Computed values

Task: estimate the r2SCAN molecular dynamics result for the recoil ejection of Hf(NH2) from the surface of aminated m-HfO$_{2}$(001) bearing 3.8 μ-NH$_{2}$ and 3.8 μ-OH per nm² (kick along the outward normal to the group Hf(NH2) as a whole with ligands that it shared with its neighbours, which has 5 Hf-O and 1 N-Hf bonds to the surface and whose Hf lies 2.15 Å below the highest atom, 1.06 nm² cell at 0 K, one trajectory after a recoil of 14.65 eV) (remark: may be off, as the trajectory didn't conserve energy well).
Answer: rise in potential energy 14.8 fs into the simulation 1.90 eV, rise in potential energy 29.8 fs into the simulation 3.79 eV, rise in potential energy 46.3 fs into the simulation 5.71 eV, rise in potential energy 65.8 fs into the simulation 8.00 eV, rise in potential energy 92.8 fs into the simulation 9.90 eV and rise in potential energy 128.8 fs into the simulation 10.28 eV

Q: What does r2SCAN molecular dynamics give for one impact of a neutral 25 eV Ar atom on mixed H/Br-terminated Si(111) obtained by exchanging 5.2 H per nm² for Br on the fully H-capped top Si atoms (incident along the normal, on a line that passes 0.73 Å from Br 2.2 Å above the top and 0.72 Å from Si at the top, slab at 0 K, depths below the host's highest atom, negative above it) (remark: one trajectory, not a mean)?
A: The rise in potential energy 1.2 fs into the simulation is -0.02 eV, the rise in potential energy 7.1 fs into the simulation is 0.03 eV, the rise in potential energy 13 fs into the simulation is 0.65 eV, the rise in potential energy 19 fs into the simulation is 4.56 eV, the rise in potential energy 26.9 fs into the simulation is 14.81 eV and the rise in potential energy 28.5 fs into the simulation is 13.98 eV.

Q: What does r2SCAN molecular dynamics give for one impact of a neutral 25 eV N atom on rearranged form of bare β-Si3N4(0001) (incident along the normal, on a line that passes 1.78 Å from N 0.8 Å below the top and 0.46 Å from Si 1.9 Å below the top, slab at 0 K, depths below the host's highest atom, negative above it) (remark: one trajectory, not a mean)?
A: The rise in potential energy 0.5 fs into the simulation is -0.05 eV, the rise in potential energy 3.9 fs into the simulation is 0.01 eV, the rise in potential energy 7.3 fs into the simulation is 0.50 eV, the rise in potential energy 10.7 fs into the simulation is 1.31 eV, the rise in potential energy 14.8 fs into the simulation is 14.47 eV and the rise in potential energy 15.3 fs into the simulation is 16.04 eV.

Q: What does r2SCAN molecular dynamics give for one impact of a neutral 35 eV Ar atom on Mo(110) + 0.5 ML O (3-fold hollow, 2×1) (incident along the normal, on a line that passes 0.97 Å from Mo 0.1 Å below the top and 1.70 Å from Mo at the top, slab at 0 K, depths below the host's highest atom, negative above it) (remark: one trajectory, not a mean)?
A: The rise in potential energy 1 fs into the simulation is -0.04 eV, the rise in potential energy 6 fs into the simulation is -0.02 eV, the rise in potential energy 11 fs into the simulation is 0.24 eV, the rise in potential energy 16 fs into the simulation is 1.49 eV, the rise in potential energy 21.1 fs into the simulation is 7.99 eV and the rise in potential energy 25.4 fs into the simulation is 18.83 eV.

Q: What does r2SCAN molecular dynamics give for the recoil ejection of Cl from the surface of initially bare α-Al2O3(0001), then modified (O replaced by 2 Cl: 2.9 per nm²) (kick along the outward normal to the Cl atom, which has 2 Cl-Al bonds to the surface and lies 0.24 Å below the highest atom, 1.37 nm² cell at 0 K, one trajectory after a recoil of 7.816 eV) (remark: the fragment may still share charge with the slab where its flight was stopped)?
A: The rise in potential energy 82.37 fs into the simulation is 5.73 eV.

Task: estimate the r2SCAN molecular dynamics result for the recoil ejection of HF from the surface of reconstructed amorphous SiO$_{2}$ with free OH after addition of HF at 5.5 per nm² (kick along the outward normal to the group HF as a whole, which has no covalent bonds to the surface and whose F lies 2.78 Å below the highest atom, 1.45 nm² cell at 0 K, one trajectory after a recoil of 1.144 eV) (remark: may be off, as the trajectory didn't conserve energy well; a learned potential made the glass).
Answer: rise in potential energy 134.8 fs into the simulation 0.49 eV, rise in potential energy 163.3 fs into the simulation 0.59 eV and rise in potential energy 197.8 fs into the simulation 0.63 eV

Q: What does r2SCAN molecular dynamics give for one impact of a neutral 50 eV Ar atom on uncovered Cu(111) substrate (incident at 75° from the normal, on a line that passes 1.68 Å from Cu at the top and 0.98 Å from Cu at the top, slab at 0 K, depths below the host's highest atom, negative above it) (remark: one trajectory, not a mean)?
A: The rise in potential energy 145.8 fs into the simulation is 0.96 eV and the rise in potential energy 185.9 fs into the simulation is 0.70 eV.

Task: estimate the r2SCAN molecular dynamics result for one impact of a neutral 25 eV Ar atom on Ge(100)-(2×1):Cl with one Cl per dimer Ge atom (incident along the normal, on a line that passes 0.71 Å from Ge 2.6 Å below the top and 1.29 Å from Ge 4.0 Å below the top, slab at 0 K, depths below the host's highest atom, negative above it) (remark: one trajectory, not a mean).
Answer: rise in potential energy 270.4 fs into the simulation 13.11 eV and rise in potential energy 480.4 fs into the simulation 10.51 eV

Task: estimate the r2SCAN molecular dynamics result for the recoil ejection of AlH from the surface of clean Al(111) surface after addition of 14.5 H/nm² (kick along the outward normal to the group AlH as a whole, which has 3 Al-H bonds to the surface and whose Al lies 1.58 Å below the highest atom, 0.83 nm² cell at 0 K, one trajectory after a recoil of 4.146 eV).
Answer: rise in potential energy 9.99 fs into the simulation 0.49 eV, rise in potential energy 22.38 fs into the simulation 1.35 eV, rise in potential energy 36.94 fs into the simulation 2.06 eV, rise in potential energy 52.04 fs into the simulation 2.41 eV, rise in potential energy 69.55 fs into the simulation 2.88 eV and rise in potential energy 92.38 fs into the simulation 2.91 eV

Q: What does r2SCAN molecular dynamics give for the recoil ejection of Ag from the surface of bare Ag(100) (kick along the outward normal to the Ag atom, which has 8 Ag-Ag bonds to the surface and is outermost, 1.33 nm² cell at 0 K, one trajectory after a recoil of 3.781 eV)?
A: The rise in potential energy 22.18 fs into the simulation is 0.34 eV, the rise in potential energy 40.82 fs into the simulation is 0.79 eV, the rise in potential energy 65.33 fs into the simulation is 1.39 eV, the rise in potential energy 93.27 fs into the simulation is 1.98 eV, the rise in potential energy 120.41 fs into the simulation is 2.44 eV and the rise in potential energy 156.38 fs into the simulation is 2.89 eV.

Task: estimate the r2SCAN molecular dynamics result for one impact of a neutral 50 eV Ar atom on uncovered W(110) substrate (incident at 30° from the normal, on a line that passes 1.73 Å from W at the top and 0.96 Å from W at the top, slab at 0 K, depths below the host's highest atom, negative above it) (remark: one trajectory, not a mean).
Answer: rise in potential energy 135.5 fs into the simulation 18.17 eV and rise in potential energy 555.5 fs into the simulation 6.74 eV

Q: What does r2SCAN molecular dynamics give for the recoil ejection of H from the surface of H-passivated Si$_{0.5}$Ge$_{0.5}$(100)-2×1 (one H on every dimer atom) after an uptake of 2.4 HF/nm² (kick along the outward normal to the H atom, which has 1 H-Ge bond to the surface and lies 1.66 Å below the highest atom, 1.22 nm² cell at 0 K, one trajectory after a recoil of 3.349 eV)?
A: The rise in potential energy 2.25 fs into the simulation is 1.03 eV, the rise in potential energy 5.24 fs into the simulation is 2.31 eV, the rise in potential energy 9.71 fs into the simulation is 2.84 eV, the rise in potential energy 16.05 fs into the simulation is 3.06 eV and the rise in potential energy 24.2 fs into the simulation is 3.14 eV.